Computed values

the first transition state in the aqueous cleavage of the Y-O bond of YCl2(H2O)-OY(OH)2(H2O) (a cluster model of Y2O3) by H2O2 (keeping its O-O bond), 3 further explicit waters, etchant at 1 mol/L, a path on which the metal first binds the new group; at this point: Y-O forms | ωB97M-V/SMD//B3LYP-D4 | Wiberg bond index of the Y–O bond to the leaving group 0.37 | partial charge on the central Y from IAO population analysis 1.26 e | leaving-oxygen IAO charge -0.81 e | Wiberg bond index (WBI) for the incipient Y–O bond 0.08
the second intermediate in the aqueous cleavage of the Y-O bond of Y(OH)2(H2O)-OSi(OH)3 (a cluster model of a silicate of Y) by F⁻, 3 further explicit waters, etchant at 1 mol/L, a path on which the metal first binds the new group; at this point: with the bond whole and a new group other than water on the metal | ωB97M-V/SMD//B3LYP-D4 | Wiberg bond index of the Y–O bond to the leaving group 0.25 | partial charge on the central Y from IAO population analysis 1.45 e | leaving-oxygen IAO charge -0.89 e | Wiberg bond order of the new Y–F bond 0.63